| formula | space group | system | method | remark | phononic thermal conductivity k$_{ph}$ at 200 K [W/m-K] | phononic thermal conductivity k$_{ph}$ at 400 K [W/m-K] | phononic thermal conductivity k$_{ph}$ at 600 K [W/m-K] |
|---|---|---|---|---|---|---|---|
| diamond-cubic Ge | Fd-3m | Nb on Ge's site, charge +1, Nb relaxed off the site, like an interstitial beside a vacancy, no free-carrier scattering, 1e20 defects/cm³ | PBEsol (partly with r2SCAN force constants) + T-matrix and Boltzmann transport | the same calculation in r2SCAN missed its lab check on dopants that give free carriers; rough, as its electronic state depends on the k-points; the host's gap nearly or wholly closes in this functional; rough, as an atom is too loosely held to be harmonic; the force constants are rough; sensitive to a small gap between the defect's levels | 23.7 | 14.8 | 11.0 |